crystal, symmetry, case, functional, remark, result
Al4AuPt5Ca2, "Cmmm, orthorhombic", -0.75% uniaxial strain along [001], WC, doubtful, DOS within ~0.4 eV of E_F 0.302 states/eV per atom
Ba2GeSiN4, "I-4, tetragonal", -, GLLB-SC, -, calculated minimum direct energy gap 4.788 eV
PtNiV10, "P-1, triclinic", -, MACE-MPA-0 (machine-learned potential), -, atomic volume 13.4 A^3/atom
ScY5Se3S3, "Cm, monoclinic", -, hybrid DFT (HSE06), -, calculated E_g 0.00 eV
MoPt2, Immm, -1% uniaxial strain along [010], DFT (PBEsol), -, DOS within ~0.2 eV of E_F 0.609 states/eV per atom; Fermi-surface average of v_F 5.313 10⁵ m/s; strain energy E_s 1.315 meV per atom; uniaxial stress (tension positive) -2.883 GPa
SbPSSe2, "Cm, monoclinic", -, CAM-B3LYP, doubtful, calculated E_g 3.11 eV
Ga2InP3, "I-4m2, tetragonal", -, DFT (r2SCAN), without LO-TO splitting, highest Γ-point phonon frequency 365 1/cm
AlGaCo2, "Fm-3m, cubic", -, hybrid DFT (HSE06), -, DOS within ~0.2 eV of E_F 0.242 states/eV per atom; Fermi-surface average of v_F 4.492 10⁵ m/s
ZrAgYS4, "Imma, orthorhombic", -, DFT (PBEsol), -, hole effective mass m_h* harmonically averaged over directions 0.346 m₀; isotropic shear modulus μ (Hill approximation) 24.14 GPa; Young's modulus E in the Hill approximation 65.16 GPa; VRH Poisson's ratio 0.349; longitudinal sound speed in the polycrystalline material 4.899 km s⁻¹
AlSc2K3Sb3H3, "R3, rhombohedral", -, DFT (PBEsol), -, average electron effective mass 1.01 m₀
ZnCoRhNb, "I-4m2, tetragonal", at 20 GPa, hybrid DFT (HSE06), without LO-TO splitting, highest Γ-point phonon frequency 268 1/cm
Zr2Hf, "P6/mmm, hexagonal", -1% biaxial strain in the (0001) plane, hybrid DFT (HSE06), -, lowest optical phonon frequency at Γ (imaginary shown as negative) 113.2 1/cm